First-principles data

Task: estimate the r²SCAN + Landauer transport result for the Al-decorated (11-21)[1-100] symmetric tilt grain boundary in hcp Ru (substitutional at Ru site, 1.19 solute atoms/nm²) (remark: this method missed its lab check on pure metals' clean boundaries; may not be converged).
Answer: solute-induced increase in specific grain boundary resistance 0.092 fΩ m², specific resistance 0.488 fΩ m², average probability of electron reflection 43.3 % and Landauer conductance divided by cross-sectional area 0.8879 ×10¹⁵ S/m²

Q: What does PBEsol + Landauer transport give for interstitial H at the asymmetric 52.2° grain boundary (3 -4 0)/(2 -11 10) (Σ75) in fcc Cu (site ranked 1 of 151 from the most stable by a learned potential, 1.04 solute atoms per nm²) (remark: the same calculation in r2SCAN missed its lab check on pure metals' clean boundaries; may depend on the cell's size; may not be converged)?
A: The solute-induced increase in specific grain boundary resistance is 0.009 fΩ m², the specific resistance is 0.204 fΩ m², the average probability of electron reflection is 19.2 % and the Landauer conductance divided by cross-sectional area is 0.9440 ×10¹⁵ S/m².

Task: estimate the r²SCAN + Landauer transport result for copper in the core of the Σ = 19 (116)[1-10] symmetric tilt CSL boundary in bcc molybdenum (substitutional at Mo site, 3.27 solute atoms/nm²) (remark: this method missed its lab check on pure metals' clean boundaries; may not be converged).
Answer: solute-induced increase in specific grain boundary resistance -0.112 fΩ m², specific resistance 0.739 fΩ m², average probability of electron reflection 47.8 % and Landauer conductance divided by cross-sectional area 0.6462 ×10¹⁵ S/m²